Calculated properties

compound, space group, method, mean atomic volume [Å3/atom]
Na3Cu3P2Se2S6, P1, MACE-MPA-0 (machine-learned potential), 21.6
Ga2NiP3, Cm, PBEsol, 18.4